1. C2Mn4PSe in P-6m2, No. 187: DFT-HSE06 net moment 1.86 μB/atom
2. HfIn3Ti12 in Imm2, No. 44, at p = 6 GPa: PET-MAD-S 1.6 (machine-learned potential) volume 17.3 Å³/atom
3. Br4In2Sn in C2/m, No. 12: DFT-PBEsol (remark: doubtful) hole mass (harmonic mean over directions) 0.733 m_e
4. MgLaIrGe2 in I-4m2, +3.6% uniaxial strain along [001]: WC density of states within about 0.2 eV of the Fermi level 0.509 states/eV per atom
5. Hf3P4Ti in P3m1, No. 156: DFT-r2SCAN lattice constant a 3.625 Å, lattice constant c 12.17 Å, density 8.481 g/cm³, mean distance to the nearest neighbour 2.548 Å
6. CsKCu2C4 in P4/mmm: DFT-HSE06 lattice constant a 4.633 Å, lattice constant c 19.82 Å, density 2.710 g/cm³, mean distance to the nearest neighbour 1.918 Å, shortest distance from Cs to its first shell of neighbours 3.334 Å, longest distance from Cs to its first shell of neighbours 3.335 Å
7. CoCu6 in Fmmm: DFT-r2SCAN volume 11.4 Å³/atom
8. EuPd5 in P6/mmm, +0.5% biaxial strain in the (0001) plane: DFT-PBEsol strain normal to the (0001) plane -0.394 %